{"compound": "CuY₂Te", "space_group": "P2₁/m", "system": "Li substituting for Cu, 1 in 8", "method": "DFT (r2SCAN)", "substitution energy E_sub [eV]": 0.74}
{"compound": "Ag₅Sc₄Mg", "space_group": "P4/mmm", "system": "Y substituting for Sc (site 2 of 2), 1 in 16", "method": "DFT (r2SCAN)", "DOS within ~0.4 eV of E_F [states/eV per atom]": 0.743}
{"compound": "Hg₂NaKBr₆", "space_group": "R3̄", "system": "neutral Br vacancy, 40-atom cell", "method": "DFT (r2SCAN)", "average outward relaxation of the first-neighbor shell around the defect [Å]": 0.216, "greatest distance moved by any host atom [Å]": 1.156}
{"compound": "Na2PtTe2", "space_group": "Cmc21", "method": "HSE12s", "theoretical min. direct gap [eV]": 2.053}
{"compound": "Ni₈P (100) surface", "space_group": "I4/mmm", "system": "10.9 Å film", "method": "DFT (r2SCAN)", "theoretical E_gap [eV]": 0.00}
{"compound": "HZn₂BO₄", "space_group": "P2₁", "system": "neutral O vacancy (site 4 of 4), 32-atom cell, from the pure elements", "method": "DFT-PBEsol", "defect formation energy [eV]": 5.01}
{"compound": "Sn₃AuSb (001) surface", "space_group": "P2₁/c", "system": "11.9 Å film", "method": "DFT (r2SCAN)", "γ_surf [J m⁻²]": 0.40}
{"compound": "GaIn₃Se₄", "space_group": "Cm", "system": "Ge substituting for In (site 3 of 3), 1 in 12", "method": "r²SCAN+D3(BJ)", "cell parameter a [Å]": 7.934, "b-axis lattice constant [Å]": 33.28, "lattice parameter c [Å]": 3.935, "mean dopant-site bond length (CN = 4) [Å]": 2.594, "volume change per atom [%]": -0.574}
{"compound": "TiWSi₂ (100) surface", "space_group": "Pmn2₁", "system": "6.0 Å film", "method": "DFT (r2SCAN)", "electron work function [eV]": 4.50}
{"compound": "NbMoGe4", "space_group": "C2/m", "method": "DFT (r2SCAN)", "theoretical E_gap [eV]": 0.00}
{"compound": "MoTa₃Ti₄C₆", "space_group": "P1", "method": "PET-MAD-S 1.6 (machine-learned potential)", "heat of formation [eV/atom]": -0.82}
{"compound": "InAsS", "space_group": "P2₁/m", "system": "Te substituting for As, 1 in 8", "method": "vdW-DF", "remark": "doubtful: it includes the strain energy of another functional's geometry", "substitution energy E_sub [eV]": 0.20}
{"compound": "V₄TaS₈", "space_group": "C2/m", "method": "PET-OMat-S (machine-learned potential)", "remark": "doubtful: it relaxed to a cell whose proportions differ from the given one's by over 8%", "highest Γ-point phonon frequency of the simulation cell [cm-1]": 455.2, "enthalpy of mixing ΔH_mix from the C2/m end members V₅S₈ and Ta₅S₈ [meV/atom]": 11.47}
{"compound": "Ru₇Lu₄Ge₆", "space_group": "Im3̄m", "system": "neutral antisite Ru on the Lu sublattice, 34-atom cell, from the pure elements", "method": "r²SCAN+SOC", "remark": "doubtful: it includes the strain energy of another functional's geometry", "defect formation energy [eV]": 3.14}
{"compound": "Sc6As2S", "space_group": "C2/m", "system": "(010) surface, 7.4 Å film", "method": "hybrid DFT (HSE06)", "DOS within ~0.2 eV of E_F [states/eV per atom]": 0.729}
{"compound": "Zn7S4Te3", "space_group": "R3m", "system": "Sb substituting for Te (site 1 of 3), 1 in 9", "method": "r²SCAN+rVV10", "remark": "doubtful: it includes the strain energy of another functional's geometry", "substitution energy E_sub [eV]": 1.38}
{"compound": "NiGa2Al", "space_group": "P21/m", "system": "neutral Al-on-Ni antisite, 24-atom cell, from the pure elements", "method": "r²SCAN-L", "remark": "doubtful: it includes the strain energy of another functional's geometry", "defect formation energy [eV]": 2.32}
{"compound": "Zr2CSi", "space_group": "Pmn21", "system": "(100) surface, 4.8 Å film", "method": "PET-OMat-S (machine-learned potential)", "γ_surf [J m⁻²]": 1.78}
{"compound": "AlGaInAs₃", "space_group": "C2", "system": "neutral antisite In on the Ga sublattice (site 1 of 2), 36-atom cell, from the pure elements", "method": "SCAN+rVV10", "remark": "doubtful: it includes the strain energy of another functional's geometry", "defect formation energy [eV]": 0.13}
{"compound": "AlFeCo₂", "space_group": "Fm3̄m", "system": "Ti substituting for Al, 1 in 8", "method": "DFT-PBEsol", "remark": "doubtful", "spin polarization around the Fermi energy [%]": -20.88}
{"compound": "TiHfS₂Se₂", "space_group": "C2/m", "system": "2D sheet, 2 layers", "method": "DFT (LDA)", "remark": "doubtful", "electron work function [eV]": 5.76}
{"compound": "Co₄HfAs₂", "space_group": "P4₂/mnm", "system": "Ga substituting for As, 1 in 8", "method": "DFT-PBEsol", "DOS within ~0.4 eV of E_F [states/eV per atom]": 1.067, "spin polarization around the Fermi energy [%]": -17.30, "M_tot per cell [μB]": 9.127, "max. atomic spin moment m_s [μB]": 0.668}
{"compound": "MgZn2Al2", "space_group": "I4/mmm", "system": "(100) surface, 5.8 Å film", "method": "DFT (r2SCAN)", "electron work function [eV]": 4.16}
{"compound": "GaCd₂LiTe₄", "space_group": "I4̄2m", "method": "DFT-PBEsol", "stiffness matrix element C44 [GPa]": 19.42, "highest Γ-point phonon frequency of the simulation cell [cm-1]": 315.6, "Poisson's ratio (Voigt–Reuss–Hill average)": 0.330, "longitudinal wave speed c_L in a polycrystal [km s⁻¹]": 3.161, "polycrystalline shear wave velocity [km s⁻¹]": 1.593, "Debye temperature derived from elastic moduli [K]": 168.2}
{"compound": "Cd₃Mg₃Se₄Te₂", "space_group": "P1", "system": "neutral Mg vacancy (site 1 of 3), 24-atom cell", "method": "DFT (r2SCAN)", "average outward relaxation of the first-neighbor shell around the defect [Å]": -0.099, "greatest distance moved by any host atom [Å]": 0.235}
{"compound": "CuPt-ordered In₂PAs (112̄0) surface", "system": "4.2 Å film", "method": "DFT (r2SCAN)", "VBM depth below vacuum [eV]": 5.47}
{"compound": "InSbTe₂", "space_group": "P4/mmm", "method": "OFR2", "theoretical gap between the highest occupied and lowest unoccupied levels [eV]": 0.000}
{"compound": "GaCuNb₄C₂", "space_group": "P6̄m2", "method": "HSE12s", "theoretical E_gap [eV]": 0.00}
{"compound": "AlCu₂Co₂", "space_group": "R3̄m", "method": "DFT-PBEsol", "minimum optical phonon frequency ω_min at the Γ point (imaginary modes negative) [cm-1]": 87.90}
{"compound": "InAlS2", "space_group": "C2/m", "system": "(110) surface, 10.1 Å film", "method": "HLE17", "CBM depth below vacuum [eV]": 5.16}
{"compound": "Mn₃Ag₃Na₃Te₅S", "space_group": "P31m", "system": "middle pair", "method": "r²SCANh", "remark": "not the ground state; doubtful: it includes the strain energy of another functional's geometry", "defect–defect interaction energy (negative if attractive) [eV]": -0.066}
{"compound": "GaSeF", "space_group": "Pnnm", "method": "rev-vdW-DF2", "atomic volume [Å³/atom]": 19.6}